DFT results

At the DFT (PBEsol) level, the NdMg5Ni(130) surface (Cmcm, orthorhombic) (no spin) shows a vacuum work function of 3.5 eV.
At the DFT (r2SCAN) level, antifluorite dilithium oxide shows a bulk modulus B of 87 GPa. As measured, it has a bulk modulus of 90 GPa (anti-fluorite).
According to DFT (r2SCAN), the BiScO4(100) surface (P2/c, monoclinic) has a surface energy σ of 1.1 J m⁻².
At the DFT (r2SCAN) level, the (101) surface of Hf5Si4 (P41212) shows a vacuum work function of 4.5 eV.
According to r2SCAN+U+rVV10, V6O13 (hexavanadium tridecaoxide) (C2/m, monoclinic) (remark: the magnetic order is undecided) has a magnetization M of 0.2 μB/atom.
At the DFT (r2SCAN) level, RbK2SmV2O8 (P-3m1, trigonal) shows a heat of formation of -2.8 eV atom⁻¹.
According to r2SCAN+rVV10, RbIn4 (I4/mmm, tetragonal) has a ρ_calc of 5.99 g/cm^3, an energy above the convex hull of competing phases of -40 meV atom⁻¹, a cohesive energy per atom of 2.52 eV atom⁻¹ and an electronic density of states at the Fermi level N(EF) of 0.26 per eV per atom.
According to hybrid DFT (HSE06), LiBO2 (I-42d) has a magnetization M of 0.0 μB/atom.